At the r2SCAN level, the (103) Ba3CdZnSc2As2O5 surface (I-4m2) shows a γ_surf of 0.8 J m-2.
At the r2SCAN level, RbNaCoMnSe3 (P-1) shows a computed minimum direct band gap of 0.18 eV.